* orthorhombic Ta2NiIrP2 in No. 31, 2 + 2 superlattice: DFT (r2SCAN) average nearest-neighbor distance around Ni (CN = 12) 2.666 angstrom
* orthorhombic Ir2Co3Ni3 in No. 31, 2 + 2 superlattice: DFT (r2SCAN) average nearest-neighbor distance around Ni (CN = 12) 2.549 angstrom
* orthorhombic Sc2CoNiZn2 in No. 51, 2 + 2 superlattice: DFT (r2SCAN) average nearest-neighbor distance around Ni (CN = 12) 2.724 angstrom
* orthorhombic Mn2NiPdAl4 in No. 47, 2 + 2 superlattice: DFT (PBEsol) average nearest-neighbor distance around Ni (CN = 12) 2.606 angstrom
* Mo2NiPt in Pmm2, 3 + 3 superlattice: DFT (r2SCAN) average nearest-neighbor distance around Ni (CN = 12) 2.679 angstrom